Calculated properties

(100) surface of non-polar orthorhombic (Pbcn) Hf0.5Zr0.5O2, with water at a chemical potential of -1.5 eV from a free molecule's energy at 0 K, lowest termination found | r2SCAN+rVV10 (remark: not checked against measurements) | water coverage: 6.7 H2O per nm²